Simulation summary

Formula  Space group  Case  Functional  Remark  Result  experiment
BiAgO3  C2/m, #12  -  r2SCAN-L  -  theoretical E_gap 0.00 eV  BiAgO3 (R-3): optical gap = 0.87 eV (diffuse reflectance)
ZnGeN2  R-3m, #166  -  mBEEF  -  electron effective mass 0.35 m_0  -
alpha-N  Pa-3, #205  under 1.5 GPa  rev-vdW-DF2  -  volume 17.1 Å^3/atom  -
MgBeSe2  P-4m2, #115  -  MACE-MPA-0 (machine-learned potential)  -  Hill shear modulus 26.99 GPa; Young's modulus E in the Hill approximation 70.13 GPa; elastic stiffness coefficient c11 102.2 GPa; elastic stiffness coefficient c12 21.03 GPa; elastic stiffness coefficient c13 45.86 GPa; elastic stiffness coefficient c33 96.35 GPa  -
Pt2La2IBr  C2/m, #12  -  rev-vdW-DF2  -  hole effective mass (harmonic mean over directions) 0.675 m_0; ΔH_mix relative to LaPtI (P-3m1) and LaPtBr (P-3m1) 1.312 meV/atom  -
GaSr2PO6  Fm-3m, #225  -  PBE0  -  theoretical smallest valence-to-conduction band gap at the same k-point 3.627 eV  -
LaNaTe2  R-3m, #166  -  DD-r2SCANH  -  theoretical E_gap 2.43 eV  -
TaMgN2  R-3m, #166  -  rev-vdW-DF2  -  density of states within about 0.4 eV of the Fermi energy 0.280 states/eV per atom  -
Ga3Ti4  P6/mmm, #191  -  rMS-RPBEl  -  density of states within about 0.2 eV of the Fermi energy 0.399 states/eV per atom  -
Na2HgSiS4  I-42m  -1.5% uniaxial strain along [110]  HISS  -  lowest zone-center optical phonon frequency (negative if imaginary) 50.07 cm-1  -
TaMo2W  P4/mmm, #123  -  r2SCAN meta-GGA  -  formation energy per atom -0.14 eV per atom  -
Al5Ni4Rh  P4/mmm, #123  -  DFT-LDA  doubtful: it includes the strain energy of another functional's geometry  formation energy per atom -0.77 eV per atom  -